With AM05, we obtain for Mg2CdO3 (P-3m1, #164) a calculated energy gap of 1.98 eV.